DFT results

bcc Mo Σ13 (431)[1̄11] symmetric tilt grain boundary containing B, area per solute atom of 1.01 nm²
functional: r2SCAN
remark: only its sign was checked against measurements
Rice-Wang change in work of separation per solute atom, solute left in its as-cleaved position (negative if embrittling): 0.58 eV
ΔW_sep (solute at its as-cleaved surface site): 0.09 J/m²

aluminum at the (202̄1)[12̄10] symmetric tilt grain boundary in hcp ruthenium, area per solute atom of 0.72 nm²
functional: RPBE
remark: only its sign in r2SCAN was checked against measurements
ΔW_sep per solute atom (Rice-Wang), solute at the most stable site of either fracture surface, negative for embrittlement: -0.48 eV

Mg at the fcc Cu Σ5 (310)[001] symmetric tilt GB, area per solute atom of 0.81 nm²
functional: PBEsol
remark: only its sign in r2SCAN was checked against measurements
ΔW_sep per solute atom (Rice-Wang), solute at the most stable site of either fracture surface, negative for embrittlement: -0.03 eV

N at the Cu(111)/TaN(0001) coincidence interface with Ta-terminated WC-type TaN, one solute atom per 0.66 nm², with TaN strained -0.6% and -0.6% to fit a 4:3 surface-cell match at 30° rotation
functional: r2SCAN
remark: this method missed its lab check; an idealized interface, with no sites tried inside the TaN; the host has moments that may be an artifact; the conductor would break within itself first
Rice-Wang strengthening energy per solute atom (positive = strengthening, negative = embrittling), solute remaining on the Cu surface: 2.10 eV
segregation-induced change in ideal work of fracture per unit area, solute ending up on the Cu fracture surface: 0.51 J/m²

N interstitial at the Σ3 (111)[11̄0] symmetric tilt grain boundary in CsCl-type IrAl, area per solute atom of 0.62 nm²
functional: PBEsol
remark: not checked against measurements; the fracture surfaces are metastable
ΔW_sep per solute atom (Rice-Wang), solute at the most stable site of either fracture surface, negative for embrittlement: -0.46 eV

S_Al at the Al₃Sc(111)//Ru(0001) CSL interface, Γ = 1/0.87 atoms/nm², 3:13 interface supercell, twisted by 16.1°, Ru lattice strained 2.7% and 2.7%
functional: RPBE
remark: the same calculation in r2SCAN missed its lab check; an idealized interface, with no sites tried inside the Ru; the two sides sheared, so it depends on the coverage; the conductor would break within itself first
ΔW_sep per solute atom (Rice-Wang), solute on the Al₃Sc fracture surface, negative for embrittlement: -0.81 eV

As-for-Si substitution at the fluorite CoSi₂ Σ3 (112)[11̄0] STGB, area per solute atom of 1.04 nm²
functional: PBEsol
remark: not checked against measurements; the fracture surfaces are metastable
Rice-Wang change in work of separation per solute atom, solute left in its as-cleaved position (negative if embrittling): -0.85 eV

Mn at the coincidence interface of Mo(110) with Ta-terminated WC-type TaN(0001), one solute atom per 1.05 nm², matched at 15:14 surface cells, rotated by 0.4°, TaN strained by 1.4% and -0.7%
functional: r2SCAN
remark: this method missed its lab check; an idealized interface, with no sites tried inside the TaN; the host has moments that may be an artifact
Rice-Wang strengthening energy per solute atom (positive = strengthening, negative = embrittling), solute remaining on the Mo surface: -0.52 eV
segregation-induced change in ideal work of fracture per unit area, solute ending up on the Mo fracture surface: -0.08 J/m²

W-for-Cu substitution at the (101)[010] symmetric tilt grain boundary in the θ phase CuAl₂, area per solute atom of 0.92 nm²
functional: PBEsol
remark: not checked against measurements; a lower structure of the clean boundary exists
Rice-Wang change in work of separation per solute atom, solute left in its as-cleaved position (negative if embrittling): 0.57 eV

substitutional Cu on the Al sublattice at the Σ3 (112)/[11̄0] STGB in L1_2 Al₃Sc, area per solute atom of 1.64 nm²
functional: RPBE
remark: not checked against measurements; the cut leaves faces that lie above the crystal's plain ones
ΔW_sep per solute atom (Rice-Wang), solute at the most stable site of either fracture surface, negative for embrittlement: -0.23 eV

Ni at the Cu(111)/β-Si₃N₄(0001) coincidence interface, one solute atom per 0.50 nm², with Si₃N₄ strained -0.3% and -0.3% to fit a 9:1 surface-cell match at 0° rotation
functional: r2SCAN
remark: this method missed its lab check; an idealized interface, with no sites tried inside the Si3N4; the conductor would break within itself first; the fracture surfaces are metastable
Rice-Wang strengthening energy per solute atom (positive = strengthening, negative = embrittling), solute remaining on the Cu surface: 0.30 eV
segregation-induced change in ideal work of fracture per unit area, solute ending up on the Cu fracture surface: 0.10 J/m²

interstitial F at the coincidence interface of tetragonal MoSi2(110) with Ti(0001), one solute atom per 0.71 nm², matched at 4:9 surface cells, rotated by 0.1°, Ti strained by 2.8% and 2.5%
functional: r2SCAN
remark: this method missed its lab check; an idealized interface, with no sites tried inside the Ti; the conductor would break within itself first
Rice-Wang strengthening energy per solute atom (positive = strengthening, negative = embrittling), solute remaining on the Ti surface: -2.19 eV
segregation-induced change in ideal work of fracture per unit area, solute ending up on the Ti fracture surface: -0.50 J/m²